Simulation summary

LaAg2Zn, (11-20)-oriented slab, thickness: approx. 11 Å, indexing: ordered cell, substitution: Cu for outermost Ag; GGA-PBEsol; mean density of states in a window of roughly ±0.2 eV centred on E_F 0.760 states/eV per atom
Ca4SnP (P4/mmm); mBEEF; mean density of states in a window of roughly ±0.2 eV centred on E_F 0.387 states/eV per atom
monoclinic Ti2RhSi2 (C2/m, #12); LDA; mean density of states in a window of roughly ±0.2 eV centred on E_F 0.699 states/eV per atom
trigonal AgAl5 (P-3m1, #164), (10-10) slab, 5.0 Å thin film; r²SCAN; mean density of states in a window of roughly ±0.2 eV centred on E_F 0.410 states/eV per atom
tetragonal SmSF (P4/nmm, #129); GGA-PBEsol; mean density of states in a window of roughly ±0.2 eV centred on E_F 2.965 states/eV per atom; spin polarization near the Fermi level 99.05 %; largest single-site spin moment (m_max) 5.133 Bohr magnetons
monoclinic VSnS2Se2 (P2/m, #10); rev-vdW-DF2; mean density of states in a window of roughly ±0.2 eV centred on E_F 0.584 states/eV per atom; spin polarization near the Fermi level 46.13 %; largest single-site spin moment (m_max) 0.815 Bohr magnetons
hexagonal Mn6Ge2P (P-62m, #189), (10-10) slab, 10.9 Å thin film; r²SCAN; mean density of states in a window of roughly ±0.2 eV centred on E_F 0.380 states/eV per atom; spin polarization near the Fermi level -22.81 %; largest single-site spin moment (m_max) 3.750 Bohr magnetons
tetragonal Sc2NiGa (P4/mmm, #123), (110) slab, 6.8 Å thin film; HSE (remark: doubtful); mean density of states in a window of roughly ±0.2 eV centred on E_F 0.431 states/eV per atom
orthorhombic Y2IrSi (Amm2, #38), (010) slab, 6.2 Å thin film; GGA-PBEsol; mean density of states in a window of roughly ±0.2 eV centred on E_F 0.805 states/eV per atom
tetragonal RhCo2 (P4/nmm, #129), (100) slab, 5.2 Å thin film; HSE; mean density of states in a window of roughly ±0.2 eV centred on E_F 0.335 states/eV per atom; spin polarization near the Fermi level -24.07 %; largest single-site spin moment (m_max) 2.295 Bohr magnetons
Pt2AuZn7 (P3m1), (11-20) surface, 6.4 Å film; r²SCAN (remark: doubtful); mean density of states in a window of roughly ±0.2 eV centred on E_F 0.388 states/eV per atom
cubic MgRuNiGa (F-43m, #216), (110) slab, 10.5 Å thin film; GGA-PBEsol (remark: doubtful); mean density of states in a window of roughly ±0.2 eV centred on E_F 0.684 states/eV per atom
monoclinic Y3Cu4Zn2 (C2/m, #12), (110) slab, 3.9 Å thin film; GGA-PBEsol; mean density of states in a window of roughly ±0.2 eV centred on E_F 0.887 states/eV per atom
Au4Cu4Ge (I4/mmm), (001) surface, 7.5 Å film; GGA-PBEsol (remark: doubtful); mean density of states in a window of roughly ±0.2 eV centred on E_F 0.315 states/eV per atom
hexagonal YPtSn (P-62m, #189); r²SCAN; mean density of states in a window of roughly ±0.2 eV centred on E_F 0.293 states/eV per atom
In4SbSe3 (I4/mmm), (100) surface, 5.9 Å film; r²SCAN; mean density of states in a window of roughly ±0.2 eV centred on E_F 0.256 states/eV per atom
monoclinic Zr2NiCu (P21/m, #11); GGA-PBEsol; mean density of states in a window of roughly ±0.2 eV centred on E_F 0.844 states/eV per atom; Hill-averaged shear modulus G_H 43.48 GPa; Hill-averaged Young's modulus 117.8 GPa; isotropic Poisson ratio (VRH) 0.355; polycrystalline longitudinal sound velocity 5.029 km/s; S-wave velocity of the polycrystalline material 2.387 km/s
Nb2IrS6 (C2/m), sheet, 2 layers; r²SCAN+D3(BJ); mean density of states in a window of roughly ±0.2 eV centred on E_F 0.152 states/eV per atom
Heusler PrAu2In; MS0; mean density of states in a window of roughly ±0.2 eV centred on E_F 1.985 states/eV per atom; ⟨v_F⟩ 1.859 10⁵ m/s; spin polarization near the Fermi level 74.80 %; largest single-site spin moment (m_max) 2.003 Bohr magnetons
tetragonal MnCoTe2 (P-4m2, #115), 2D form, 2-layer slab; HSE; mean density of states in a window of roughly ±0.2 eV centred on E_F 0.243 states/eV per atom; spin polarization near the Fermi level 27.92 %; largest single-site spin moment (m_max) 4.224 Bohr magnetons
orthorhombic NbWB (Cmcm, #63), (100) slab, 6.5 Å thin film; GGA-PBEsol; mean density of states in a window of roughly ±0.2 eV centred on E_F 0.707 states/eV per atom
trigonal NiAl (P3m1, #156), (11-20) slab, 8.2 Å thin film; LDA; mean density of states in a window of roughly ±0.2 eV centred on E_F 0.733 states/eV per atom
monoclinic Sr2In3Bi2 (C2/m, #12), (100) slab, 11.2 Å thin film; GGA-PBEsol; mean density of states in a window of roughly ±0.2 eV centred on E_F 0.523 states/eV per atom
LaScAl2 (P4/mmm), (110) surface, 10.0 Å film; HSE; mean density of states in a window of roughly ±0.2 eV centred on E_F 0.459 states/eV per atom
tetragonal ScGe (I41/amd, #141), (001) slab, 10.0 Å thin film; HISS; mean density of states in a window of roughly ±0.2 eV centred on E_F 0.575 states/eV per atom
hexagonal Co5Ni (P-62m, #189), (10-10) slab, 14.8 Å thin film; r²SCAN; mean density of states in a window of roughly ±0.2 eV centred on E_F 0.787 states/eV per atom; spin polarization near the Fermi level -66.02 %; largest single-site spin moment (m_max) 2.117 Bohr magnetons
monoclinic Zr3Ta2C5 (C2/m, #12); HSE; mean density of states in a window of roughly ±0.2 eV centred on E_F 0.196 states/eV per atom
NiAg2Cu4 (R3m), (11-20) surface, 4.0 Å film; r²SCAN+rVV10 (remark: doubtful); mean density of states in a window of roughly ±0.2 eV centred on E_F 0.365 states/eV per atom; spin polarization near the Fermi level -31.03 %
monoclinic Y2Cu2Ga (C2/c, #15), (100) slab, 9.1 Å thin film; r²SCAN; mean density of states in a window of roughly ±0.2 eV centred on E_F 0.800 states/eV per atom
tetragonal CaPtAuAl2 (P4/nmm, #129), (100) slab, 8.6 Å thin film; MVS (remark: doubtful); mean density of states in a window of roughly ±0.2 eV centred on E_F 0.528 states/eV per atom
tetragonal BaCoRhGe2 (I-4m2, #119), (100) slab, 4.1 Å thin film; GGA-PBEsol; mean density of states in a window of roughly ±0.2 eV centred on E_F 0.698 states/eV per atom
tetragonal Zr4AlAs (P4/mcc, #124), (101) slab, 4.2 Å thin film; HISS; mean density of states in a window of roughly ±0.2 eV centred on E_F 0.747 states/eV per atom